Task: estimate the PBEsol on HSE06 geometries result for Zn_Zr in monoclinic zirconium oxide [P21/c] (charge -1, spin 1/2, about C1 symmetry, nucleus: Zr with 7 O at 2.02 to 2.33 Å, 4.67 Å from the atom with the most spin) (remark: this charge is never the stable one; the isotropic part is numerically unsure by about 3 MHz; the isotropic part lacks core polarization).
Answer: isotropic hyperfine parameter a for zirconium-91 -9.76 MHz

Task: estimate the HSE06 hybrid DFT result for the (Ga_Hf + Y_Hf) complex in ordered Hf0.5Zr0.5O2 [Pc] (polar orthorhombic phase, Hf and Zr in alternate (001) planes, charge -1, spin 1/2, about C1 symmetry, nucleus: Zr with 7 O at 2.02 to 2.27 Å, 2.27 Å from the atom with the most spin) (remark: a lower, rearranged state exists; the isotropic part is numerically unsure by about 3 MHz; the isotropic part lacks core polarization).
Answer: isotropic hyperfine parameter a for zirconium-91 6.39 MHz